[HSE06 hybrid DFT] CdGeN2 (Pna21): a-axis lattice constant = 5.617 Å, b = 6.869 Å, c = 5.416 Å, mass density = 6.772 g/cm³, average distance from each atom to its closest neighbor = 1.951 Å, minimum atomic pair distance r_min = 1.848 Å
[HSE06 hybrid DFT] cubic In3GaAs4 (Pm-3m, #221): volume = 22.0 Å3/atom
[r2SCAN meta-GGA] trigonal Ni2AuCuSn4 (P-3m1, #164): heat of formation = -0.15 eV/atom
[r²SCAN+rVV10+SOC] ZrTiTe4 (P2/m), Sc substituting for Zr, 1 in 4: density of states within about 0.4 eV of the Fermi energy = 0.317 states/eV per atom